DFT results

At the r²SCAN+rVV10 level, HNMe2 adsorbed on graphite(0001) (0.77 intact molecules per nm²) shows a shortest nonbonded N···C distance between adsorbate N and surface C of 3.27 Å.